We ran RPBE//r2SCAN+rVV10 on the reaction Sn(SCH3)3* + F* + CH3SH(g) → Sn(SCH3)4* + HF(g) at a top Sn atom (originally bonded to 5 O and 1 F) on fluorine-terminated rutile SnO2(110) at 9.3 F nm⁻² (cell area 1.29 nm²) (remark: not checked against measurements; a state may be metastable; sensitive to the slab's thickness) and found that its ΔE of ligand uptake is 1.21 eV.

We ran RPBE//r2SCAN+rVV10 on the reaction Ti(CH3COO)* + CH3COOH(g) → Ti(CH3COO)2* + H* (on O) at a top Ti atom (originally bonded to 5 O) on bare anatase TiO2(101) (1.55 nm² cell) (remark: not checked against measurements; a state may be metastable) and found that its ΔE of ligand uptake is 0.13 eV.

When the reaction ZrBr3* + F* + SiBr4(g) → ZrBr4* + SiFBr3(g) at a top Zr atom (originally bonded to 6 F) on ZrF4(-111) in the β phase (cell area 1.80 nm²) is calculated with rev-vdW-DF2//r2SCAN+rVV10 (remark: not checked against measurements; a state may be metastable), the ΔE of ligand uptake is 0.46 eV.

We ran HSE06-D3(BJ)//r2SCAN+rVV10 on the reaction Ga* + F* + HI(g) → GaI* + HF(g) at a top Ga atom (originally bonded to 3 N and 3 F) on GaN (0001) slab carrying 0.75 F per top Ga (cell area 1.40 nm²) (remark: not checked against measurements; the polar slab has an unscreened field) and found that its ΔE of ligand uptake is -1.22 eV.

When the reaction Al(C2H5)2* + F* + C2H6(g) → Al(C2H5)3* + HF(g) at a top Al atom (originally bonded to 5 F) on α-AlF3(11-20) (1.39 nm² cell) is calculated with HSE06-D3(BJ)//r2SCAN+rVV10 (remark: not checked against measurements; a state may be metastable), the ΔE of ligand uptake is 2.56 eV.

When the reaction AlCl3* + pyridine(g) → AlCl3(py)* (py = pyridine) at a top Al atom (originally bonded to 3 O) on clean α-Al2O3(0001) surface (cell area 1.37 nm²) is calculated with rev-vdW-DF2//r2SCAN+rVV10 (remark: not checked against measurements; a state may be metastable), the ΔE of ligand uptake is 1.10 eV.

We ran HSE06-D3(BJ)//r2SCAN+rVV10 on the reaction Sc(PMe3)* + PMe3(g) → Sc(PMe3)2* at a top Sc atom (originally bonded to 6 F) on hexacoordinate site on the (100) face of ScF3 (cell area 1.62 nm²) (remark: not checked against measurements; a state may be metastable) and found that its ΔE of ligand uptake is 0.27 eV.

We ran HSE06-D3(BJ)//r2SCAN+rVV10 on the reaction Fe(CH3)2* + F* + Al(CH3)3(g) → Fe(CH3)3* + AlF(CH3)2(g) at a top Fe atom (originally bonded to 5 F) on fivefold-coordinated site on FeF3(01-12) (cell area 1.33 nm²) (remark: not checked against measurements; a state may be metastable; its electronic state is in doubt) and found that its ΔE of ligand uptake is 0.08 eV.

When the reaction Hf* + Cl* + CH3COOH(g) → Hf(CH3COO)* + HCl(g) at a top Hf atom (originally bonded to 4 O and 3 Cl) on chlorinated monoclinic HfO2(-111), with 9.2 Cl per nm² (1.31 nm² cell) is calculated with HSE06-D3(BJ)//r2SCAN+rVV10 (remark: not checked against measurements; includes the strain of a crowded layer; may include a rearrangement of the surface), the ΔE of ligand uptake is -0.73 eV.

We ran r2SCAN+rVV10 on the reaction Ga(C2H5)* + F* + C2H6(g) → Ga(C2H5)2* + HF(g) at a top Ga atom (originally bonded to 5 F) on fivefold-coordinated site on GaF3(01-12) (cell area 2.01 nm²) (remark: not checked against measurements; a state may be metastable) and found that its ΔE of ligand uptake is 2.31 eV.

We ran rev-vdW-DF2//r2SCAN+rVV10 on the reaction Hf(acac)* + F* + Hacac(g) → Hf(acac)2* + HF(g) at a top Hf atom (originally bonded to 6 F; already out on the surface, 6.3 Å from its lattice site) on F-terminated m-HfO2(-111) (18.3 F nm⁻²) (reconstructed surface, 1.31 nm² cell) (remark: not checked against measurements; the surface has many rebuilt forms, and lower ones may exist; the surface is metastable, as it has a lower form) and found that its ΔE of ligand uptake is -0.59 eV.

When the reaction SnI2* + F* + HI(g) → SnI3* + HF(g) at a top Sn atom (originally bonded to 6 F) on SnF4 (001) (cell area 1.65 nm²) is calculated with ωB97M-V//r2SCAN+rVV10 (remark: not checked against measurements; a state may be metastable), the ΔE of ligand uptake is 0.11 eV.

When the reaction MnBr* + Cl* + HBr(g) → MnBr2* + HCl(g) at a top Mn atom (originally bonded to 5 Cl) on MnCl2 (10-14) (cell area 1.58 nm²) is calculated with RPBE//r2SCAN+rVV10 (remark: not checked against measurements), the ΔE of ligand uptake is -0.05 eV.

We ran ωB97M-V//r2SCAN+rVV10 on the reaction Ba* + F* + HCOOH(g) → Ba(HCOO)* + HF(g) at a top Ba atom (originally bonded to 7 F) on BaF2 (111) (cell area 1.48 nm²) (remark: not checked against measurements) and found that its ΔE of ligand uptake is 0.17 eV.

We ran RPBE//r2SCAN+rVV10 on the reaction Co(CH3COO)* + CH3COOH(g) → Co(CH3COO)2* + H* (on O) at a top Co atom (originally bonded to 5 O) on clean (100) surface of CoO (cell area 1.42 nm²) (remark: not checked against measurements) and found that its ΔE of ligand uptake is -0.62 eV.

We ran rev-vdW-DF2//r2SCAN+rVV10 on the reaction YI2* + F* + HI(g) → YI3* + HF(g) at a top Y atom (originally bonded to 3 O and 3 F) on fluorinated (111) surface of cubic bixbyite Y2O3, 3.1 F atoms/nm² (cell area 1.94 nm²) (remark: not checked against measurements; a state may be metastable) and found that its ΔE of ligand uptake is 0.43 eV.

We ran ωB97M-V//r2SCAN+rVV10 on the reaction Hf(CH3)* + F* + Al(CH3)3(g) → Hf(CH3)2* + AlF(CH3)2(g) at a top Hf atom (originally bonded to 6 F) on HfF4 (-111) (cell area 1.78 nm²) (remark: not checked against measurements) and found that its ΔE of ligand uptake is 0.28 eV.

When the reaction Mg* + F* + Htfac(g) → Mg(tfac)* + HF(g) (tfac = trifluoroacetylacetonate) at a top Mg atom (originally bonded to 5 F) on MgF2 (110) (cell area 1.58 nm²) is calculated with rev-vdW-DF2//r2SCAN+rVV10 (remark: not checked against measurements), the ΔE of ligand uptake is -0.34 eV.

We ran RPBE//r2SCAN+rVV10 on the reaction Cu(THF)* + THF(g) → Cu(THF)2* at a top Cu atom (originally bonded to 3 Cl) on CuCl (110) (cell area 1.60 nm²) (remark: not checked against measurements; a state may be metastable; the whole slab distorted, so it may not be the real surface) and found that its ΔE of ligand uptake is 0.27 eV.

We ran RPBE//r2SCAN+rVV10 on the reaction Pb* + F* + SiH4(g) → PbH* + SiH3F(g) at a top Pb atom (originally bonded to 7 F) on β-PbF2(111) (1.35 nm² cell) (remark: not checked against measurements; may include a rearrangement of the surface) and found that its ΔE of ligand uptake is 1.63 eV.

When the reaction Ni* + F* + Si(CH3)3(OCH3)(g) → Ni(OCH3)* + SiF(CH3)3(g) at a top Ni atom (originally bonded to 5 F) on NiF2 (110) (cell area 1.20 nm²) is calculated with ωB97M-V//r2SCAN+rVV10 (remark: not checked against measurements), the ΔE of ligand uptake is -0.55 eV.

We ran HSE06-D3(BJ)//r2SCAN+rVV10 on the reaction In* + F* + CH3COOH(g) → In(CH3COO)* + HF(g) at a top In atom (originally bonded to 3 O and 3 F) on fluorinated (111) surface of cubic bixbyite In2O3, 3.4 F atoms/nm² (cell area 1.78 nm²) (remark: not checked against measurements; a state may be metastable) and found that its ΔE of ligand uptake is -0.26 eV.

We ran HSE06-D3(BJ)//r2SCAN+rVV10 on the reaction Cr(CH3)* + F* + CH4(g) → Cr(CH3)2* + HF(g) at a top Cr atom (originally bonded to 5 F) on fivefold-coordinated site on CrF3(01-12) (cell area 1.27 nm²) (remark: not checked against measurements; a state may be metastable) and found that its ΔE of ligand uptake is 3.10 eV.

We ran ωB97M-V//r2SCAN+rVV10 on the reaction Si(OCH3)3* + CH3OH(g) → Si(OCH3)4* + H* (on O) at a top Si atom (originally bonded to 4 O) on amorphous SiO2 with a free OH coverage of 1.4 per nm² (cell area 1.45 nm²) (remark: not checked against measurements; a state may be metastable; another Si also takes a fifth neighbour, which the equation doesn't show; one patch of a glass that a learned potential made; the site is in a strained three-membered ring; the surface is metastable, as it has a lower form) and found that its ΔE of ligand uptake is -0.41 eV.